Simulation summary

PtSnO₄ (No. 109), (211) facet, top layer O, then Pt, O, O and Sn, from the bulk band edges
functional: HSE06
electron affinity (EA): 4.80 eV